DFT results

HSE06 hybrid DFT predicts that Na2ScSbSeS3 [Pm, no. 6] (remark: doubtful: it includes the strain energy of another functional's geometry) has a mixing energy relative to Na2ScSbSe4 and Na2ScSbS4 in the P2/m structure of 7.083 meV atom⁻¹.